Computed values

* amorphous multicomponent oxide with In, Ga and Zn cations in a mole ratio of 2:2:1, O atom (bonded to 4 In; 3.25 Å from the defect) at interstitial H (charge -1; as a hydroxyl; nearest metals Ga at 2.3 Å, In at 2.7 Å, Ga at 2.9 Å, In at 2.9 Å and Ga at 2.9 Å): HSE06 on r2SCAN geometries (remark: such values missed their lab check; a learned potential made the glass; metals trap two of the electrons, and in HSE06 such forms are almost never as stable as charge +1) nuclear quadrupole coupling constant C_Q of ¹⁷O 3.60 MHz
* low-density a-InGaZnO4 model with ρ = 5.53 g·cm⁻³, O atom (bonded to 2 Ga and 1 Zn at 1.84 to 2.01 Å), defect-free, quenched sample 5: HSE06 on r2SCAN geometries (remark: such values missed their lab check; a learned potential made the glass) nuclear quadrupole coupling constant C_Q of ¹⁷O 4.75 MHz
* a-Ga2O3, O atom (bonded to 3 Ga; 3.70 Å from the defect) at an O vacancy (charge +2; the missing O was bonded to 3 Ga; nearest metals Ga at 2.2 Å, Ga at 2.4 Å, Ga at 2.7 Å, Ga at 3.4 Å and Ga at 3.5 Å): LAK on r2SCAN geometries (remark: such values missed their lab check; a learned potential made the glass) nuclear quadrupole coupling constant C_Q of ¹⁷O 6.39 MHz